crystal, symmetry, case, theory, remark, hole eff. mass (directional harmonic avg.) [m_e]
C₅H₉NSe₃S, #1, -, rVV10, doubtful: two programs disagree under rVV10, 4.254
Ag1 B1 Ge1 S4, #82, -, HSE06, doubtful, 2.122
CaTlInPbCl6, R3, on the lattice of CaTlInPbBr6, r2SCAN, -, 4.775
Ba1 Ge1 Na2 S1 Se3, #8, -, GLLB-SC, -, 1.155